Relaxed structures from a DFT study of interstitial H next to interstitial H in Si3N4 (P63/m)

They can include metastable forms and reference structures, such as a clean host or a free molecule. Learned potentials proposed many of the starting structures, and made any amorphous part.

A periodic cell (H2N96Si72, charge -2), relaxed in HSE06:
170
Lattice="0 -13.173 0 11.4082 -6.5865 0 -3.8027 6.5865 11.6245" pbc="T T T"
Si 5.311 -14.626 0.567
Si 3.66 -3.885 0.572
N 8.665 -15.398 0.734
Si 10.028 -14.345 0.731
N 1.381 -11.193 0.729
N 8.953 -11.224 0.733
Si -0.21 -10.508 0.735
Si 7.383 -10.491 0.732
N 0.002 -8.796 0.726
N 4.817 -8.755 0.734
N 7.61 -8.783 0.74
Si 1.585 -8.112 0.734
Si 9.197 -8.115 0.732
Si 6.231 -7.745 0.734
N 1.347 -6.405 0.731
N 9.037 -6.392 0.74
N 0.969 -2.167 0.722
Si 2.387 -1.166 0.741
N 5.284 -12.882 0.762
N 5.193 -4.728 0.755
N 3.736 -2.177 0.903
N 6.207 -15.114 2.118
N 2.813 -4.428 2.126
N 10.4 -17.596 2.192
Si 7.771 -15.834 2.157
N 2.348 -13.36 2.186
N 9.983 -13.386 2.177
Si 5.2 -11.988 2.2
Si 9.818 -11.661 2.176
Si 2.208 -11.642 2.187
N 3.8 -10.964 2.197
N 6.585 -10.948 2.205
Si 4.01 -9.253 2.19
N 10.024 -8.572 2.191
N 2.425 -8.549 2.19
N 6.229 -6.82 2.203
Si 1.413 -5.421 2.16
Si 8.986 -5.426 2.187
Si 6.019 -5.096 2.192
N 0 -4.401 2.176
N 7.604 -4.394 2.188
Si 0.205 -2.687 2.179
N 8.61 -15.352 3.619
Si 5.396 -14.692 3.579
Si 10.011 -14.333 3.629
N 5.212 -12.957 3.637
N 1.375 -11.182 3.641
N 8.983 -11.206 3.632
Si 7.405 -10.489 3.647
N -0.009 -8.777 3.626
N 4.816 -8.757 3.647
Si 1.584 -8.1 3.647
Si 9.201 -8.101 3.642
N 1.407 -6.377 3.623
N 9.023 -6.377 3.642
N 5.18 -4.627 3.635
Si 3.591 -3.914 3.576
N 1.015 -2.177 3.629
Si 2.427 -1.157 3.622
Si -0.215 -10.493 3.651
N 7.616 -8.78 3.666
Si 6.23 -7.752 3.651
N 3.803 -2.194 3.655
Si 5.181 -12.016 5.087
Si 2.206 -11.649 5.088
N 3.801 -10.975 5.09
N 6.588 -10.994 5.093
Si 3.999 -9.256 5.1
N 2.419 -8.549 5.103
N -1.424 -6.792 5.081
N 6.195 -6.796 5.098
Si 1.39 -5.43 5.07
Si 8.992 -5.426 5.098
Si -1.588 -5.067 5.084
Si 6.014 -5.069 5.083
N 0.002 -4.39 5.079
N 2.789 -4.408 5.056
N 7.605 -4.394 5.087
Si 0.213 -2.675 5.083
Si 7.81 -2.675 5.073
N -1.372 -1.966 5.094
N 6.232 -1.963 5.058
N 2.39 -0.203 5.077
N -1.016 2.178 5.107
N 8.618 -15.354 6.531
N 5.218 -12.966 6.537
N 1.375 -11.21 6.538
N 8.985 -11.183 6.53
Si 7.395 -10.495 6.544
N -0.004 -8.779 6.504
Si 9.193 -8.098 6.545
Si -1.382 -7.746 6.538
Si 6.208 -7.747 6.55
N 1.408 -6.369 6.525
N 9.016 -6.377 6.547
N 5.179 -4.622 6.535
Si 3.6 -3.902 6.504
N 1.02 -2.171 6.533
N 3.814 -2.193 6.51
Si 5.399 -1.519 6.513
Si 2.433 -1.162 6.521
Si -0.215 -10.499 6.589
N 4.804 -8.762 6.552
N 7.6 -8.779 6.551
Si 1.589 -8.103 6.585
Si 5.18 -12.014 7.991
N 3.8 -10.979 7.985
N 6.597 -11.012 7.993
Si 3.966 -9.247 8.014
N 2.401 -8.527 8.047
N -1.456 -6.776 7.976
N 6.182 -6.799 7.998
Si 1.401 -5.401 7.962
Si -1.591 -5.058 7.986
Si 6.013 -5.074 7.99
N -0.002 -4.378 7.974
N 2.784 -4.362 7.954
N 7.605 -4.402 7.991
Si 0.211 -2.667 7.988
Si 7.809 -2.687 7.982
N -1.374 -1.963 7.995
N 6.221 -1.985 7.971
N 2.426 -0.231 7.971
Si -2.39 1.167 8.011
Si 2.215 1.491 7.98
N -0.991 2.16 8.041
N -0.066 -8.764 9.262
Si 7.397 -10.509 9.448
N 4.862 -8.811 9.436
Si -1.417 -7.754 9.423
Si 6.226 -7.759 9.443
N 1.481 -6.295 9.402
N -2.42 -4.607 9.443
N 5.149 -4.638 9.434
Si 3.58 -3.905 9.427
N 1.016 -2.169 9.444
N 3.807 -2.197 9.429
Si -2.217 -1.524 9.449
Si 5.395 -1.529 9.43
Si 2.429 -1.158 9.439
N -2.455 0.182 9.44
N 5.233 0.194 9.436
N 1.389 1.858 9.417
N -2.834 4.418 9.441
N 7.608 -8.796 9.451
Si 1.508 -8.039 9.598
Si -0.144 2.702 9.596
Si 5.202 -12.049 10.9
N 3.833 -11.023 10.898
N 6.603 -11.023 10.903
Si 4.069 -9.315 10.898
N 2.54 -8.608 10.895
H 0.694 -7.588 10.895
N -1.46 -6.802 10.894
N 6.177 -6.81 10.899
Si 1.388 -5.417 10.894
Si -1.592 -5.077 10.898
Si 5.965 -5.087 10.896
N -0.009 -4.385 10.898
N 2.776 -4.366 10.893
N 7.536 -4.403 10.896
Si 0.208 -2.673 10.901
Si 7.792 -2.693 10.894
N -1.374 -1.962 10.903
N 6.207 -1.981 10.894
N 2.426 -0.23 10.899
Si -2.51 1.124 10.898
Si 2.221 1.503 10.898
N -1.159 2.13 10.897
H 0.662 3.201 10.897

A periodic cell (H2N96Si72), relaxed in HSE06:
170
Lattice="0 -13.173 0 11.4082 -6.5865 0 -3.8027 6.5865 11.6245" pbc="T T T"
N 8.625 -15.348 0.727
Si 5.394 -14.694 0.726
Si 10.028 -14.328 0.726
N 5.212 -12.969 0.727
N 1.374 -11.203 0.727
N 8.979 -11.203 0.727
Si -0.211 -10.499 0.728
Si 7.394 -10.498 0.726
N 0 -8.783 0.726
N 4.822 -8.762 0.724
N 7.606 -8.782 0.726
Si 1.592 -8.108 0.724
Si 9.197 -8.107 0.728
Si 6.225 -7.74 0.724
N 1.409 -6.382 0.724
N 9.015 -6.381 0.727
N 5.177 -4.616 0.724
Si 3.591 -3.912 0.724
N 1.019 -2.175 0.727
N 3.802 -2.196 0.726
Si 2.422 -1.155 0.728
N 10.39 -17.587 2.182
Si 7.816 -15.848 2.179
N 6.23 -15.144 2.18
N 2.391 -13.378 2.182
N 10 -13.379 2.18
Si 5.183 -12.018 2.179
Si 2.211 -11.652 2.181
Si 9.817 -11.653 2.179
N 3.803 -10.978 2.179
N 6.586 -10.997 2.18
Si 4.015 -9.261 2.178
N 2.429 -8.558 2.177
N 10.035 -8.555 2.182
N 6.197 -6.791 2.177
Si 1.38 -5.433 2.178
Si 8.985 -5.433 2.181
Si 6.013 -5.065 2.178
N 0 -4.391 2.178
N 2.782 -4.411 2.177
N 7.605 -4.391 2.178
Si 0.212 -2.676 2.181
N 8.625 -15.349 3.632
Si 5.392 -14.693 3.632
Si 10.028 -14.33 3.632
N 5.211 -12.968 3.632
N 1.377 -11.201 3.635
N 8.98 -11.203 3.632
Si -0.212 -10.503 3.636
Si 7.396 -10.497 3.632
N 0 -8.786 3.635
N 4.825 -8.761 3.629
N 7.609 -8.781 3.635
Si 1.592 -8.11 3.631
Si 9.201 -8.106 3.636
Si 6.227 -7.739 3.631
N 1.408 -6.385 3.629
N 9.012 -6.38 3.635
N 5.175 -4.614 3.629
Si 3.589 -3.911 3.631
N 1.019 -2.179 3.635
N 3.8 -2.194 3.635
Si 2.419 -1.152 3.636
Si 5.189 -12.019 5.085
Si 2.221 -11.639 5.089
N 3.814 -10.975 5.081
N 6.591 -11.001 5.085
Si 4.018 -9.257 5.084
N 2.433 -8.553 5.082
N -1.414 -6.795 5.085
N 6.191 -6.79 5.083
Si 1.382 -5.438 5.084
Si 8.968 -5.43 5.089
Si -1.595 -5.071 5.085
Si 6.008 -5.064 5.084
N -0.003 -4.402 5.081
N 2.785 -4.417 5.082
N 7.597 -4.383 5.081
Si 0.218 -2.691 5.089
Si 7.814 -2.67 5.085
N -1.365 -1.964 5.092
N 6.231 -1.965 5.085
N 2.383 -0.2 5.092
N -1.018 2.163 5.092
H 0 0 6.18
N 8.622 -15.348 6.539
N 5.213 -12.966 6.539
N 8.981 -11.205 6.539
N 1.412 -11.135 6.538
Si -0.205 -10.491 6.538
Si 7.395 -10.502 6.539
N -0.003 -8.777 6.538
N 4.824 -8.759 6.538
N 7.602 -8.787 6.538
Si 1.594 -8.112 6.538
Si 9.188 -8.106 6.538
Si -1.384 -7.74 6.539
Si 6.227 -7.737 6.538
N 1.41 -6.385 6.538
N 8.937 -6.383 6.538
N 5.173 -4.616 6.538
Si 3.586 -3.912 6.538
N 1.059 -2.242 6.538
N 3.809 -2.196 6.538
Si 5.397 -1.518 6.539
Si 2.425 -1.164 6.538
H 0 -0.001 6.915
Si 5.189 -12.019 7.993
N 3.814 -10.975 7.996
N 6.591 -11.001 7.993
Si 4.018 -9.257 7.992
N 2.432 -8.553 7.993
N -1.414 -6.795 7.993
N 6.191 -6.79 7.993
Si 1.382 -5.438 7.992
Si -1.595 -5.071 7.993
Si 6.008 -5.065 7.992
N -0.003 -4.402 7.996
N 2.785 -4.417 7.993
N 7.597 -4.383 7.996
Si 0.218 -2.691 7.988
Si 7.814 -2.67 7.993
N -1.365 -1.965 7.985
N 6.231 -1.965 7.993
N 2.384 -0.2 7.985
Si -2.44 1.156 7.988
Si 2.221 1.534 7.988
N -1.019 2.164 7.985
Si 7.396 -10.497 9.446
N 0 -8.786 9.442
N 4.825 -8.761 9.447
N 7.609 -8.781 9.442
Si 1.592 -8.109 9.445
Si -1.38 -7.743 9.446
Si 6.227 -7.74 9.445
N 1.408 -6.384 9.447
N -2.428 -4.616 9.446
N 5.175 -4.614 9.447
Si 3.589 -3.911 9.445
N 1.019 -2.179 9.441
N 3.8 -2.194 9.442
Si -2.207 -1.519 9.44
Si 5.393 -1.52 9.446
Si 2.419 -1.152 9.44
N -2.396 0.206 9.441
N 5.211 0.205 9.446
N 1.377 1.972 9.441
Si -0.212 2.67 9.44
N -2.784 4.411 9.446
Si 5.183 -12.018 10.899
N 3.803 -10.978 10.898
N 6.587 -10.997 10.899
Si 4.015 -9.261 10.898
N 2.428 -8.558 10.898
N -1.408 -6.792 10.899
N 6.197 -6.791 10.898
Si 1.38 -5.433 10.898
Si -1.591 -5.067 10.899
Si 6.013 -5.066 10.898
N 0 -4.391 10.898
N 2.783 -4.411 10.898
N 7.605 -4.391 10.898
Si 0.212 -2.675 10.896
Si 7.816 -2.675 10.899
N -1.373 -1.969 10.895
N 6.23 -1.971 10.899
N 2.391 -0.205 10.895
Si -2.423 1.154 10.896
Si 2.211 1.521 10.896
N -1.018 2.173 10.895

A periodic cell (H2N96Si72, charge +2), relaxed in HSE06:
170
Lattice="0 -13.173 0 11.4082 -6.5865 0 -3.8027 6.5865 11.6245" pbc="T T T"
N 8.623 -15.344 0.725
Si 5.5 -14.63 0.733
Si 10.033 -14.324 0.727
N 5.218 -12.95 0.723
N 1.371 -11.207 0.725
N 8.977 -11.206 0.727
Si -0.217 -10.495 0.727
Si 7.398 -10.494 0.729
N 0 -8.782 0.731
N 4.82 -8.758 0.727
N 7.605 -8.782 0.725
Si 1.592 -8.113 0.727
Si 9.192 -8.106 0.729
Si 6.227 -7.746 0.729
N 1.414 -6.382 0.725
N 9.018 -6.382 0.727
N 5.19 -4.63 0.723
Si 3.594 -4.035 0.733
N 1 -2.179 0.723
Si 2.314 -1.095 0.733
N 3.803 -2.195 0.845
H 3.803 -2.196 1.941
N 10.388 -17.579 2.18
Si 7.84 -15.859 2.184
N 6.246 -15.135 2.184
N 2.379 -13.369 2.184
N 10.004 -13.379 2.18
Si 5.187 -11.997 2.19
Si 9.808 -11.656 2.181
Si 2.209 -11.627 2.184
N 3.802 -10.972 2.177
N 6.589 -10.994 2.181
Si 4.015 -9.252 2.181
N 2.425 -8.561 2.18
N 10.029 -8.556 2.181
N 6.198 -6.796 2.181
Si 1.36 -5.446 2.184
Si 8.993 -5.437 2.181
Si 6.031 -5.08 2.19
N -0.004 -4.394 2.177
N 2.783 -4.428 2.184
N 7.61 -4.393 2.177
Si 0.191 -2.683 2.19
N 3.803 -2.195 3.528
N 8.628 -15.347 3.634
Si 5.421 -14.672 3.646
Si 10.031 -14.325 3.633
N 5.208 -12.962 3.632
N 1.372 -11.2 3.634
N 8.978 -11.207 3.634
Si -0.215 -10.496 3.633
Si 7.396 -10.496 3.636
N 4.819 -8.758 3.634
N 7.605 -8.782 3.634
Si 1.592 -8.111 3.633
Si 9.194 -8.106 3.636
Si 6.226 -7.744 3.636
N 1.408 -6.385 3.634
N 9.019 -6.381 3.634
N 5.184 -4.615 3.632
Si 3.596 -3.945 3.646
N 1.016 -2.181 3.632
Si 2.391 -1.142 3.646
N 0 -8.782 3.651
Si 5.185 -12.011 5.092
Si 2.214 -11.647 5.083
N 3.802 -10.976 5.085
N 6.586 -10.996 5.086
Si 4.015 -9.259 5.085
N 2.423 -8.562 5.088
N -1.402 -6.794 5.088
N 6.198 -6.792 5.086
Si 1.374 -5.432 5.083
Si 8.987 -5.434 5.085
Si -1.594 -5.066 5.085
Si 6.019 -5.071 5.092
N -0.001 -4.392 5.085
N 2.781 -4.408 5.086
N 7.607 -4.391 5.085
Si 0.204 -2.677 5.092
Si 7.82 -2.68 5.083
N -1.376 -1.971 5.086
N 6.229 -1.974 5.086
N 2.397 -0.205 5.086
N -1.021 2.183 5.088
N 8.622 -15.349 6.538
N 5.212 -12.967 6.538
N 1.376 -11.205 6.538
N 8.978 -11.204 6.538
Si -0.206 -10.502 6.531
Si 7.392 -10.496 6.538
N 4.821 -8.759 6.538
N 7.605 -8.782 6.54
Si 1.593 -8.1 6.531
Si 9.196 -8.11 6.538
Si -1.387 -7.744 6.531
Si 6.228 -7.741 6.538
N 1.41 -6.379 6.538
N 9.017 -6.382 6.538
N 5.178 -4.616 6.538
Si 3.597 -3.911 6.538
N 1.019 -2.176 6.538
N 3.803 -2.195 6.501
Si 5.392 -1.516 6.538
Si 2.42 -1.159 6.538
N 0 -8.782 6.614
Si 5.191 -12.022 7.992
N 3.807 -10.981 7.993
N 6.585 -10.995 7.992
Si 4.032 -9.272 7.985
N 2.43 -8.563 7.985
N -1.405 -6.786 7.985
N 6.199 -6.792 7.992
Si 1.383 -5.412 7.977
Si 6.007 -5.071 7.992
Si -1.591 -5.045 7.985
N 0.001 -4.386 7.993
N 2.786 -4.404 7.988
N 7.6 -4.393 7.993
Si 0.21 -2.666 7.992
Si 7.798 -2.682 7.977
N -1.377 -1.972 7.992
N 6.224 -1.971 7.988
N 2.398 -0.211 7.988
Si -2.441 1.145 7.985
Si 2.227 1.508 7.977
N -1.026 2.177 7.985
Si 7.39 -10.495 9.443
N 4.817 -8.756 9.444
N 7.605 -8.782 9.447
Si 1.688 -8.047 9.423
Si -1.481 -7.688 9.423
Si 6.229 -7.738 9.443
N 1.417 -6.364 9.441
N -2.431 -4.623 9.444
N 5.175 -4.619 9.444
Si 3.596 -3.908 9.441
N 1.018 -2.172 9.445
N 3.803 -2.196 9.433
Si -2.211 -1.525 9.443
Si 5.389 -1.519 9.441
Si 2.423 -1.16 9.441
N -2.387 0.206 9.444
N 5.215 0.204 9.444
N 1.385 1.955 9.441
Si -0.207 2.562 9.423
N -2.802 4.409 9.441
N 0 -8.782 9.596
H 0 -8.782 10.622
Si 5.193 -12.026 10.898
N 3.807 -10.982 10.897
N 6.584 -10.993 10.898
Si 4.04 -9.278 10.897
N 2.429 -8.557 10.894
N -1.41 -6.791 10.894
N 6.201 -6.792 10.898
Si 1.388 -5.402 10.894
Si 6.002 -5.071 10.898
Si -1.591 -5.035 10.897
N 0.002 -4.385 10.897
N 2.789 -4.404 10.896
N 7.599 -4.392 10.897
Si 0.213 -2.662 10.898
Si 7.787 -2.684 10.894
N -1.377 -1.974 10.898
N 6.222 -1.969 10.896
N 2.397 -0.213 10.896
Si -2.45 1.14 10.896
Si 2.233 1.499 10.894
N -1.02 2.175 10.893

A periodic cell (H2N96Si72, charge +2), relaxed in HSE06:
170
Lattice="0 -13.173 0 11.4082 -6.5865 0 -3.8027 6.5865 11.6245" pbc="T T T"
N 8.608 -15.324 0.723
Si 10.038 -14.312 0.728
N 5.241 -12.944 0.715
N 1.362 -11.211 0.724
N 8.974 -11.208 0.726
Si -0.22 -10.495 0.728
Si 7.396 -10.499 0.727
N -0.007 -8.782 0.726
N 4.815 -8.768 0.725
N 7.604 -8.788 0.727
Si 1.587 -8.112 0.722
Si 9.192 -8.113 0.729
Si 6.222 -7.764 0.734
N 1.405 -6.384 0.723
N 9.014 -6.387 0.728
N 5.187 -4.618 0.703
Si 3.573 -4.024 0.715
N 0.999 -2.181 0.723
Si 2.32 -1.103 0.717
Si 5.432 -14.612 0.784
N 3.794 -2.198 0.868
H 3.78 -2.21 1.951
N 10.379 -17.576 2.178
Si 7.83 -15.855 2.19
N 6.23 -15.137 2.191
N 2.382 -13.377 2.179
N 9.997 -13.376 2.181
Si 5.188 -11.992 2.196
Si 9.805 -11.652 2.183
Si 2.202 -11.638 2.182
N 3.798 -10.98 2.174
N 6.588 -10.993 2.181
Si 4.007 -9.258 2.179
N 2.42 -8.563 2.174
N 10.026 -8.558 2.181
N 6.188 -6.794 2.173
Si 1.357 -5.446 2.18
Si 8.988 -5.437 2.18
Si 6.023 -5.076 2.182
N -0.007 -4.393 2.177
N 2.783 -4.429 2.179
N 7.603 -4.389 2.166
Si 0.19 -2.681 2.187
N 8.619 -15.343 3.634
Si 10.028 -14.323 3.636
N 5.206 -12.964 3.633
N 1.367 -11.203 3.632
N 8.974 -11.203 3.635
Si -0.22 -10.496 3.633
Si 7.393 -10.493 3.638
N -0.006 -8.782 3.635
N 4.817 -8.762 3.629
N 7.599 -8.779 3.631
Si 1.586 -8.112 3.625
Si 9.19 -8.106 3.635
Si 6.219 -7.742 3.633
N 1.404 -6.385 3.63
N 9.009 -6.38 3.631
N 5.18 -4.613 3.626
Si 3.59 -3.946 3.646
N 1.011 -2.181 3.632
N 3.795 -2.197 3.555
Si 2.385 -1.141 3.647
Si 5.409 -14.676 3.664
Si 5.18 -12.01 5.095
Si 2.207 -11.645 5.086
N 3.798 -10.976 5.086
N 6.581 -10.995 5.087
Si 4.012 -9.259 5.081
N 2.423 -8.562 5.076
N -1.41 -6.791 5.088
N 6.189 -6.79 5.082
Si 1.368 -5.434 5.081
Si 8.983 -5.434 5.085
Si -1.6 -5.066 5.088
Si 6.015 -5.068 5.088
N -0.007 -4.392 5.085
N 2.777 -4.411 5.085
N 7.603 -4.39 5.079
Si 0.199 -2.677 5.091
Si 7.819 -2.679 5.09
N -1.381 -1.971 5.085
N 6.226 -1.974 5.094
N 2.39 -0.203 5.087
N -1.025 2.178 5.085
N 8.621 -15.348 6.54
N 5.204 -12.966 6.541
N 1.371 -11.201 6.541
N 8.972 -11.208 6.542
Si -0.216 -10.5 6.534
Si 7.389 -10.496 6.54
N 4.813 -8.756 6.537
N 7.599 -8.782 6.538
Si 1.584 -8.106 6.513
Si 9.19 -8.108 6.537
Si -1.386 -7.741 6.537
Si 6.222 -7.739 6.535
N 1.408 -6.382 6.534
N 9.01 -6.382 6.536
N 5.175 -4.612 6.534
Si 3.592 -3.91 6.536
N 1.013 -2.178 6.538
N 3.796 -2.192 6.51
Si 5.388 -1.516 6.547
Si 2.412 -1.156 6.54
N -0.004 -8.782 6.555
Si 5.182 -12.018 7.993
N 3.798 -10.974 8.002
N 6.576 -10.991 7.993
Si 4.012 -9.262 7.981
N 2.416 -8.559 7.979
N -1.403 -6.797 7.997
N 6.191 -6.789 7.988
Si 1.382 -5.416 7.972
Si -1.599 -5.068 7.991
Si 6.009 -5.065 7.988
N -0.006 -4.395 7.995
N 2.783 -4.407 7.986
N 7.601 -4.391 7.99
Si 0.201 -2.676 7.988
Si 7.808 -2.678 7.986
N -1.383 -1.975 7.99
N 6.226 -1.972 7.992
N 2.386 -0.205 7.994
Si -2.432 1.15 7.986
Si 2.211 1.519 7.986
N -1.023 2.174 7.99
Si 7.387 -10.495 9.441
N 7.598 -8.782 9.445
N 4.806 -8.74 9.445
Si 1.541 -8.061 9.357
Si -1.408 -7.743 9.44
Si 6.234 -7.727 9.439
N 1.43 -6.368 9.446
N -2.44 -4.624 9.446
N 5.173 -4.62 9.442
Si 3.595 -3.913 9.438
N 1.012 -2.183 9.44
N 3.802 -2.201 9.43
Si -2.216 -1.524 9.439
Si 5.39 -1.524 9.442
Si 2.417 -1.178 9.43
N -2.4 0.202 9.441
N 5.21 0.201 9.443
Si -0.224 2.657 9.433
N -2.793 4.405 9.446
N -0.008 -8.786 9.509
N 1.38 1.979 9.461
Si 5.194 -12.042 10.898
N 3.794 -11.002 10.898
N 6.562 -10.976 10.898
H 1.864 -9.567 10.895
Si 4.12 -9.325 10.894
N 2.354 -8.668 10.895
N -1.404 -6.79 10.894
N 6.197 -6.789 10.897
Si 1.379 -5.395 10.885
Si -1.6 -5.051 10.894
Si 6.002 -5.065 10.896
N -0.008 -4.388 10.897
N 2.785 -4.405 10.894
N 7.595 -4.393 10.898
Si 0.204 -2.667 10.895
Si 7.795 -2.684 10.889
N -1.383 -1.974 10.894
N 6.221 -1.972 10.897
N 2.391 -0.246 10.894
Si -2.451 1.141 10.891
Si 2.217 1.442 10.885
N -1.033 2.172 10.89

A periodic cell (H2N96Si72, charge +1, net moment 1 μB), relaxed in HSE06:
170
Lattice="0 -13.173 0 11.4082 -6.5865 0 -3.8027 6.5865 11.6245" pbc="T T T"
N 8.613 -15.341 0.724
Si 5.472 -14.615 0.726
Si 10.023 -14.321 0.725
N 5.215 -12.932 0.722
N 1.365 -11.199 0.723
N 8.971 -11.204 0.727
Si -0.223 -10.492 0.725
Si 7.392 -10.492 0.726
N -0.008 -8.778 0.725
N 4.816 -8.752 0.726
N 7.605 -8.781 0.726
Si 1.583 -8.104 0.724
Si 9.191 -8.1 0.725
Si 6.226 -7.745 0.729
N 1.397 -6.378 0.723
N 9.01 -6.375 0.726
N 5.178 -4.686 0.743
Si 3.61 -3.985 0.675
N 0.997 -2.166 0.72
Si 2.328 -1.093 0.716
N 3.795 -2.163 0.887
H 3.787 -2.171 1.958
N 10.383 -17.575 2.18
Si 7.825 -15.852 2.182
N 6.233 -15.126 2.18
N 2.372 -13.364 2.182
N 9.993 -13.374 2.178
Si 5.18 -11.989 2.187
Si 9.81 -11.65 2.178
Si 2.201 -11.626 2.181
N 3.795 -10.965 2.178
N 6.584 -10.986 2.181
Si 4.008 -9.246 2.179
N 2.421 -8.551 2.176
N 10.027 -8.549 2.179
N 6.209 -6.804 2.188
Si 1.376 -5.426 2.171
Si 8.987 -5.431 2.181
Si 6.026 -5.09 2.199
N -0.003 -4.385 2.174
N 2.792 -4.404 2.158
N 7.602 -4.389 2.181
Si 0.193 -2.673 2.182
N 8.621 -15.343 3.632
Si 5.414 -14.668 3.648
Si 10.024 -14.319 3.632
N 5.204 -12.956 3.631
N 1.366 -11.193 3.632
N 8.977 -11.2 3.63
Si -0.22 -10.487 3.635
Si 7.395 -10.494 3.636
N -0.005 -8.773 3.634
N 4.816 -8.756 3.633
N 7.606 -8.782 3.639
Si 1.587 -8.099 3.629
Si 9.193 -8.101 3.635
Si 6.226 -7.747 3.641
N 1.411 -6.372 3.625
N 9.014 -6.376 3.634
N 5.179 -4.616 3.636
Si 3.59 -3.939 3.631
N 1.011 -2.173 3.631
N 3.799 -2.188 3.566
Si 2.388 -1.135 3.645
Si 5.178 -12.006 5.091
Si 2.205 -11.64 5.083
N 3.797 -10.97 5.083
N 6.582 -10.993 5.085
Si 4.008 -9.253 5.085
N 2.422 -8.551 5.082
N -1.412 -6.786 5.084
N 6.194 -6.79 5.088
Si 1.372 -5.427 5.079
Si 8.985 -5.427 5.087
Si -1.598 -5.061 5.084
Si 6.015 -5.067 5.094
N -0.006 -4.386 5.081
N 2.778 -4.404 5.078
N 7.603 -4.387 5.085
Si 0.201 -2.672 5.089
Si 7.819 -2.675 5.086
N -1.379 -1.964 5.086
N 6.229 -1.966 5.086
N 2.391 -0.198 5.085
N -1.025 2.187 5.087
N 8.62 -15.341 6.537
N 5.206 -12.962 6.537
N 1.368 -11.2 6.534
N 8.974 -11.196 6.536
Si -0.217 -10.493 6.542
Si 7.389 -10.491 6.538
N -0.004 -8.775 6.55
N 4.815 -8.757 6.538
N 7.601 -8.776 6.54
Si 1.586 -8.098 6.531
Si 9.191 -8.099 6.539
Si -1.386 -7.735 6.535
Si 6.22 -7.737 6.541
N 1.405 -6.373 6.533
N 9.014 -6.374 6.539
N 5.174 -4.613 6.538
Si 3.591 -3.909 6.533
N 1.015 -2.171 6.536
N 3.802 -2.193 6.505
Si 5.391 -1.512 6.54
Si 2.419 -1.157 6.535
Si 5.179 -12.013 7.991
N 3.796 -10.974 7.989
N 6.579 -10.992 7.99
Si 4.009 -9.259 7.987
N 2.422 -8.547 7.988
N -1.416 -6.782 7.988
N 6.189 -6.788 7.992
Si 1.374 -5.414 7.978
Si -1.599 -5.055 7.987
Si 6.01 -5.064 7.992
N -0.008 -4.381 7.988
N 2.778 -4.4 7.983
N 7.601 -4.385 7.991
Si 0.203 -2.665 7.99
Si 7.809 -2.671 7.986
N -1.381 -1.964 7.991
N 6.225 -1.964 7.989
N 2.403 -0.212 7.982
Si -2.424 1.163 7.991
Si 2.212 1.509 7.974
N -1.022 2.189 7.998
Si 7.384 -10.493 9.443
N 4.812 -8.756 9.443
N 7.596 -8.779 9.445
Si 1.59 -8.068 9.42
Si -1.403 -7.73 9.432
Si 6.22 -7.736 9.443
N 1.404 -6.357 9.439
N -2.437 -4.611 9.442
N 5.168 -4.616 9.441
Si 3.589 -3.906 9.436
N 1.013 -2.167 9.442
N 3.802 -2.194 9.43
Si -2.221 -1.517 9.441
Si 5.388 -1.513 9.441
Si 2.422 -1.159 9.437
N -2.41 0.207 9.44
N 5.204 0.212 9.444
N 1.365 1.922 9.427
N -2.795 4.419 9.443
N -0.006 -8.761 9.464
Si -0.204 2.672 9.456
Si 5.177 -12.016 10.897
N 3.788 -10.974 10.897
N 6.574 -10.99 10.897
Si 4.022 -9.266 10.893
N 2.423 -8.53 10.89
N -1.41 -6.78 10.89
N 6.188 -6.789 10.897
Si 1.377 -5.398 10.885
Si 5.994 -5.066 10.896
Si -1.597 -5.04 10.892
N -0.007 -4.374 10.896
N 2.782 -4.397 10.893
N 7.583 -4.386 10.896
Si 0.204 -2.656 10.896
Si 7.795 -2.676 10.887
N -1.384 -1.964 10.896
N 6.221 -1.962 10.895
N 2.404 -0.22 10.894
Si -2.462 1.146 10.891
Si 2.212 1.492 10.888
N -1.063 2.178 10.886
H 0.916 3.365 10.915
